Calculations on a Zn atom (bonded to 4 O and 1 H; to 4 O without the defect; 1.84 Å from the defect) at an O vacancy holding one H (charge -1; as H on metal; the missing O was bonded to 1 In and 2 Zn; nearest metals Zn at 1.8 Å, Zn at 2.0 Å, In at 2.1 Å, In at 3.3 Å and Ga at 3.4 Å) in amorphous In-Ga-Zn oxide (In:Ga:Zn = 3:1:2) with LAK on r²SCAN geometries (remark: such values missed their lab check; a learned potential made the glass; it may ionize in a larger cell; metals trap two of the electrons, and in HSE06 such forms are almost never as stable as charge +1) yield a quadrupole coupling C_Q of ⁶⁷Zn of -17.6 MHz.

With HSE06 on r²SCAN geometries, we obtain for a Zn atom (bonded to 4 O at 1.88 to 2.03 Å) in amorphous In-Zn oxide (In:Zn = 1:5) (defect-free, quenched sample 4) (remark: such values missed their lab check; a learned potential made the glass) a quadrupole coupling C_Q of ⁶⁷Zn of 17.3 MHz.

With LAK on r²SCAN geometries, we obtain for a Zn atom (bonded to 4 O; 3.41 Å from the defect) at an O vacancy holding two H (charge 0; as two H on metals; the missing O was bonded to 2 In, 1 Ga and 1 Zn; nearest metals Zn at 2.1 Å, In at 2.2 Å, Ga at 2.3 Å, In at 2.4 Å and In at 3.3 Å) in a-In–Ga–Zn–O with cation ratio In:Ga:Zn = 1:2:1 (remark: such values missed their lab check; a learned potential made the glass) a quadrupole coupling C_Q of ⁶⁷Zn of 15.7 MHz.

Calculations on a Zn atom (bonded to 4 O; 2.84 Å from the defect) at an O vacancy holding two H (charge +2; as one H on metal and a hydroxyl; the missing O was bonded to 2 In and 2 Zn; nearest metals Zn at 1.9 Å, In at 2.4 Å, Zn at 2.7 Å, In at 2.7 Å and Zn at 3.1 Å) in non-crystalline In-Zn oxide of metal composition In:Zn = 1:2 with LAK on r²SCAN geometries (remark: such values missed their lab check; a learned potential made the glass) yield a quadrupole coupling C_Q of ⁶⁷Zn of 19.7 MHz.

With HSE06 on r²SCAN geometries, we obtain for a Zn atom (bonded to 5 O; 2.89 Å from the defect) at interstitial H (charge -1; as a hydroxyl; nearest metals Zn at 2.3 Å, In at 2.6 Å, In at 2.6 Å, Zn at 2.9 Å and In at 3.0 Å) in a-In–Ga–Zn–O with cation ratio In:Ga:Zn = 4:1:1 (remark: such values missed their lab check; a learned potential made the glass; it may ionize in a larger cell; metals trap two of the electrons, and in HSE06 such forms are almost never as stable as charge +1) a quadrupole coupling C_Q of ⁶⁷Zn of 12.3 MHz.

With HSE06 on r²SCAN geometries, we obtain for a Zn atom (bonded to 3 O; to 4 O without the defect; 2.60 Å from the defect) at an O vacancy holding one H (charge +1; as H on metal; the missing O was bonded to 2 Ga and 1 Zn; nearest metals Ga at 1.8 Å, Ga at 1.8 Å, Zn at 2.6 Å, Zn at 3.2 Å and Ga at 3.4 Å) in a-In–Ga–Zn–O with cation ratio In:Ga:Zn = 1:3:6 (remark: such values missed their lab check; a learned potential made the glass) a quadrupole coupling C_Q of ⁶⁷Zn of 56.1 MHz.

Calculations on a Zn atom (bonded to 5 O; 3.88 Å from the defect) at an O vacancy with one H 2.6 Å away (charge -1; as H on metal; the missing O was bonded to 2 In and 2 Zn; the metals nearest to the vacant site are In at 1.6 Å, In at 1.9 Å, Zn at 2.6 Å, Zn at 2.7 Å and Zn at 2.9 Å) in a-In–Ga–Zn–O with cation ratio In:Ga:Zn = 5:1:6 with HSE06 on r²SCAN geometries (remark: such values missed their lab check; a learned potential made the glass; it may ionize in a larger cell; metals trap two of the electrons, and in HSE06 such forms are almost never as stable as charge +1) yield a quadrupole coupling C_Q of ⁶⁷Zn of -14.0 MHz.

With LAK on r²SCAN geometries, we obtain for a Zn atom (bonded to 5 O; 3.74 Å from the defect) at interstitial H (charge -1; as H on metal; nearest metals Ga at 1.5 Å, Ga at 2.5 Å, Ga at 2.7 Å, In at 2.9 Å and In at 3.2 Å) in a-In–Ga–Zn–O with cation ratio In:Ga:Zn = 2:3:1 (remark: such values missed their lab check; a learned potential made the glass; usually not the lowest form at this charge) a quadrupole coupling C_Q of ⁶⁷Zn of 23.7 MHz.

With r2SCAN, we obtain for a Zn atom (bonded to 4 O; 2.45 Å from the defect) at interstitial H (charge -1; as a hydroxyl; nearest metals Ga at 2.4 Å, Zn at 2.4 Å, Zn at 2.5 Å, Ga at 3.0 Å and Ga at 3.4 Å) in non-crystalline Ga-Zn oxide of metal composition Ga:Zn = 2:1 (remark: such values missed their lab check; a learned potential made the glass; metals trap two of the electrons; includes a lasting rearrangement of the glass) a quadrupole coupling C_Q of ⁶⁷Zn of 22.7 MHz and a field-gradient asymmetry η of 0.81.

Calculations on a Zn atom (bonded to 5 O at 1.97 to 2.33 Å) in a-In–Ga–Zn–O with cation ratio In:Ga:Zn = 2:1:3 (defect-free quenched configuration #7) with r2SCAN (remark: such values missed their lab check; a learned potential made the glass) yield a quadrupole coupling C_Q of ⁶⁷Zn of 6.2 MHz and a field-gradient asymmetry η of 0.81.

With r2SCAN, we obtain for a Zn atom (bonded to 4 O at 1.94 to 2.03 Å) in amorphous Ga-Zn oxide (Ga:Zn = 1:5) (defect-free, quenched sample 4) (remark: such values missed their lab check; a learned potential made the glass) a quadrupole coupling C_Q of ⁶⁷Zn of 18.3 MHz and a field-gradient asymmetry η of 0.28.

Calculations on a Zn atom (bonded to 4 O; 3.99 Å from the defect) at interstitial H (charge +1; as a hydroxyl; nearest metals Zn at 2.3 Å, Zn at 2.4 Å, Zn at 2.5 Å, Zn at 2.8 Å and In at 3.3 Å) in non-crystalline In-Zn oxide of metal composition In:Zn = 1:3 with r2SCAN (remark: such values missed their lab check; a learned potential made the glass; includes a lasting rearrangement of the glass) yield a quadrupole coupling C_Q of ⁶⁷Zn of 34.7 MHz and a field-gradient asymmetry η of 0.37.

Calculations on a Zn atom (bonded to 4 O; to 5 O without the defect; 2.37 Å from the defect) at interstitial H (charge -1; as a hydroxyl; nearest metals Zn at 2.4 Å, Ga at 2.4 Å, Ga at 2.5 Å, Ga at 2.7 Å and In at 2.9 Å) in a-In–Ga–Zn–O with cation ratio In:Ga:Zn = 3:2:1 with LAK on r²SCAN geometries (remark: such values missed their lab check; a learned potential made the glass; metals trap two of the electrons, and in HSE06 such forms are almost never as stable as charge +1; includes a lasting rearrangement of the glass) yield a quadrupole coupling C_Q of ⁶⁷Zn of -25.2 MHz.

With r2SCAN, we obtain for a Zn atom (bonded to 5 O; 3.92 Å from the defect) at an O vacancy with one H 2.7 Å away (charge -1; as H on metal; the missing O was bonded to 1 In and 3 Zn; the metals nearest to the vacant site are In at 1.4 Å, Zn at 2.2 Å, Zn at 2.4 Å, Zn at 3.0 Å and In at 3.2 Å) in amorphous InGaZnO4 (a-InGaZnO4) (remark: such values missed their lab check; a learned potential made the glass; metals trap two of the electrons, and in HSE06 such forms are almost never as stable as charge +1; includes a lasting rearrangement of the glass) a quadrupole coupling C_Q of ⁶⁷Zn of 25.9 MHz and a field-gradient asymmetry η of 0.62.

With HSE06 on r²SCAN geometries, we obtain for a Zn atom (bonded to 4 O; 3.61 Å from the defect) at interstitial H (charge +1; as a hydroxyl; nearest metals Zn at 2.4 Å, Zn at 2.5 Å, Zn at 2.5 Å, Ga at 3.0 Å and Zn at 3.0 Å) in non-crystalline Ga-Zn oxide of metal composition Ga:Zn = 1:1 (remark: such values missed their lab check; a learned potential made the glass) a quadrupole coupling C_Q of ⁶⁷Zn of 23.4 MHz.

Calculations on a Zn atom (bonded to 6 O; 3.75 Å from the defect) at interstitial H (charge -1; as H on metal; nearest metals Zn at 1.7 Å, In at 1.8 Å, Zn at 2.8 Å, Ga at 3.1 Å and In at 3.2 Å) in a-In–Ga–Zn–O with cation ratio In:Ga:Zn = 3:1:1 with r2SCAN (remark: such values missed their lab check; a learned potential made the glass; usually not the lowest form at this charge) yield a quadrupole coupling C_Q of ⁶⁷Zn of -15.7 MHz and a field-gradient asymmetry η of 0.85.

Calculations on a Zn atom (bonded to 4 O at 1.89 to 2.20 Å) in non-crystalline Ga-Zn oxide of metal composition Ga:Zn = 1:2 (defect-free quenched configuration #5) with r2SCAN (remark: such values missed their lab check; a learned potential made the glass) yield a quadrupole coupling C_Q of ⁶⁷Zn of 29.6 MHz and a field-gradient asymmetry η of 0.12.

With LAK on r²SCAN geometries, we obtain for a Zn atom (bonded to 4 O; 3.24 Å from the defect) at an O vacancy holding two H (charge 0; as two H on metals; the missing O was bonded to 2 In and 2 Zn; nearest metals Zn at 1.8 Å, In at 2.2 Å, In at 2.4 Å, Zn at 2.6 Å and Ga at 3.3 Å) in a-In–Ga–Zn–O with cation ratio In:Ga:Zn = 1:1:2 (remark: such values missed their lab check; a learned potential made the glass) a quadrupole coupling C_Q of ⁶⁷Zn of -20.4 MHz.

Calculations on a Zn atom (bonded to 4 O; 2.85 Å from the defect) at an O vacancy with one H 2.3 Å away (charge -1; as H on metal; the missing O was bonded to 1 In and 3 Zn; the metals nearest to the vacant site are In at 1.9 Å, Zn at 2.0 Å, Zn at 2.2 Å, Zn at 2.2 Å and In at 3.0 Å) in non-crystalline In-Zn oxide of metal composition In:Zn = 1:1 with LAK on r²SCAN geometries (remark: such values missed their lab check; a learned potential made the glass; it may ionize in a larger cell; metals trap two of the electrons, and in HSE06 such forms are almost never as stable as charge +1) yield a quadrupole coupling C_Q of ⁶⁷Zn of 18.5 MHz.

Calculations on a Zn atom (bonded to 4 O at 1.90 to 2.10 Å) in amorphous In-Ga-Zn oxide (In:Ga:Zn = 5:1:3) (defect-free, quenched sample 6) with HSE06 on r²SCAN geometries (remark: such values missed their lab check; a learned potential made the glass) yield a quadrupole coupling C_Q of ⁶⁷Zn of -29.4 MHz.

Calculations on a Zn atom (bonded to 4 O at 1.88 to 2.11 Å) in amorphous In-Ga-Zn oxide (In:Ga:Zn = 1:4:1) (defect-free, quenched sample 8) with r2SCAN (remark: such values missed their lab check; a learned potential made the glass; the sign means little, as η is near 1) yield a quadrupole coupling C_Q of ⁶⁷Zn of 20.1 MHz and a field-gradient asymmetry η of 0.91.

Calculations on a Zn atom (bonded to 4 O; 3.53 Å from the defect) at an O vacancy holding one H (charge +1; as H on metal; the missing O was bonded to 4 In; nearest metals In at 1.9 Å, In at 2.4 Å, In at 2.4 Å, In at 2.8 Å and Zn at 3.5 Å) in non-crystalline In-Zn oxide of metal composition In:Zn = 2:1 with r2SCAN (remark: such values missed their lab check; a learned potential made the glass) yield a quadrupole coupling C_Q of ⁶⁷Zn of 9.3 MHz and a field-gradient asymmetry η of 0.74.

With r2SCAN, we obtain for a Zn atom (bonded to 4 O; 3.95 Å from the defect) at an O vacancy with one H 3.7 Å away (charge -1; as H on metal; the missing O was bonded to 1 In, 1 Ga and 1 Zn; the metals nearest to the vacant site are In at 2.2 Å, In at 2.6 Å, Ga at 3.3 Å, Zn at 3.6 Å and Ga at 3.8 Å) in a-In–Ga–Zn–O with cation ratio In:Ga:Zn = 2:1:1 (remark: such values missed their lab check; a learned potential made the glass; it may ionize in a larger cell; metals trap two of the electrons, and in HSE06 such forms are almost never as stable as charge +1; includes a lasting rearrangement of the glass) a quadrupole coupling C_Q of ⁶⁷Zn of 28.5 MHz and a field-gradient asymmetry η of 0.23.

With HSE06 on r²SCAN geometries, we obtain for a Zn atom (bonded to 3 O; to 4 O without the defect; 2.61 Å from the defect) at an O vacancy (charge 0; the missing O was bonded to 3 In and 1 Zn; nearest metals In at 2.1 Å, In at 2.1 Å, Zn at 2.6 Å, In at 2.9 Å and Zn at 3.7 Å) in a-In–Ga–Zn–O with cation ratio In:Ga:Zn = 10:1:1 (remark: such values missed their lab check; a learned potential made the glass) a quadrupole coupling C_Q of ⁶⁷Zn of 49.4 MHz.